DFT results

RPBE//rev-vdW-DF2 gives the reaction HCO* → CO* + H* on Ir(211) (remark: not checked against measurements) a ΔE$_{r}$ (each adsorbed species calculated separately) of -1.25 eV.
optB88-vdW//rev-vdW-DF2 gives the reaction Ru(C6H6)(tmm)* → Ru(CH2C(CH)CH2)(C6H6)* + H* on Ru(0001) (tmm: trimethylenemethane) (remark: this method puts whole depositions too far uphill) a ΔE$_{r}$ (each adsorbed species calculated separately) of -2.54 eV.
rev-vdW-DF2//r2SCAN+rVV10 gives the reaction HfI4 → HfI3* + I* on bare TiN(100) (1.16 nm² cell) (remark: not checked against measurements) a reaction energy to the adsorbed products, relative to the separated reactants of -2.40 eV.
RPBE//rev-vdW-DF2 predicts that the reaction CH2NH* → CH2* + NH* on Si/Ti-terminated C54-TiSi2(131) (axes a < b < c) (remark: not checked against measurements) has a ΔE$_{r}$ (each adsorbed species calculated separately) of -0.91 eV.
rev-vdW-DF2 gives the elementary step CH$_{3}$CHCH$_{2}$* + * → CH$_{2}$CHCH$_{2}$* + H* on Mo(321) (remark: not checked against measurements) a ΔE$_{r}$ (each adsorbed species calculated separately) of -0.79 eV.
optB88-vdW//rev-vdW-DF2 gives the reaction SiI3OC(CH3)(CHC(CH3)(O))* → SiI2OC(CH3)(CHC(CH3)(O))* + I* on Si-terminated NiSi2(111) (remark: not checked against measurements; a lower, chelated state may have been missed) a ΔE$_{r}$ (each adsorbed species calculated separately) of -1.10 eV.
r2SCAN+rVV10//rev-vdW-DF2 gives the decomposition of surface-bound Al(C$_{2}$H$_{5}$)$_{3}$F to surface-bound Al(C$_{2}$H$_{5}$)$_{2}$F and C$_{2}$H$_{5}$ on aluminum-terminated RuAl(100) (remark: this method puts whole depositions too far uphill) a ΔE$_{r}$ (each adsorbed species calculated separately) of -0.46 eV.
ωB97M-V//r2SCAN+rVV10 predicts that the reaction Hf(NMe2)4 → HfC8H24N4(H)* (in which the surface's O-H bond parts, with what it took from the surface in brackets; Hf(NMe2)4 = tetrakis(dimethylamido)hafnium) at a full inhibitor layer of aniline (bound by aniline + OH* → C6H6N* + H2O; 4.2 per nm²) on amorphous HfO2 with 6.7 OH per nm² (1.19 nm² cell) (remark: not checked against measurements; a product has no bond to the surface, and might desorb; one patch of a glass that a learned potential made) has a reaction energy to the adsorbed products, relative to the separated reactants of -0.56 eV.
ωB97M-V//r2SCAN+rVV10 predicts that the reaction N-H* + SiH3(NSi2H6) → N-SiH3* + disilazane on amorphous Si3N4 with 4.3 NH2 and 4.3 NH per nm² (1.16 nm² cell) (remark: not checked against measurements; its edge-sharing tetrahedra may be unusually reactive; one patch of a glass that a learned potential made; the slab has a lower form) has a reaction energy to the adsorbed products, relative to the separated reactants of -0.82 eV, an overall energy change of reaction from isolated reactants to isolated products of -0.28 eV and a product desorption energy of 0.54 eV.
HSE06-D3(BJ)//r2SCAN+rVV10 predicts that the reaction F* + BuSH → SBu* + HF (BuSH = butanethiol) on a-SiO$_{2}$ with 4.1 F/nm² (1.45 nm² cell) (remark: not checked against measurements; one patch of a glass that a learned potential made; the slab has a lower form) has a reaction energy to the adsorbed products, relative to the separated reactants of 0.15 eV, an overall energy change of reaction from isolated reactants to isolated products of 0.42 eV and a product desorption energy of 0.27 eV.
rev-vdW-DF2 gives the elementary step *NO → *N + *O on Ni(111) (remark: not checked against measurements) a ΔE$_{r}$ (each adsorbed species calculated separately) of -1.03 eV.
RPBE//rev-vdW-DF2 gives the dissociation of SiH$_{3}$OC(CH$_{3}$)(CHC(CH$_{3}$)(O))* into SiH$_{2}$OC(CH$_{3}$)(CHC(CH$_{3}$)(O))* and H* on Si-terminated IrSi(011) (lattice parameters b < a < c) (remark: not checked against measurements; a lower, chelated state may have been missed) a ΔE$_{r}$ (each adsorbed species calculated separately) of -2.11 eV.